| crystal | system | functional | Sn-I distance (center to ligand) [Å] | smallest I-Sn-I angle [degrees] | largest I-Sn-I angle [degrees] |
|---|---|---|---|---|---|
| gaseous SnI3 | name: tin triiodide | ωB97X-D3(BJ) | 2.648 | 108 | 109 |